DFT results

## SrAgSbSe3 (P21/m)
r2SCAN and r2SCAN+rVV10 results
frequency of the highest polar LO mode: 197 cm⁻¹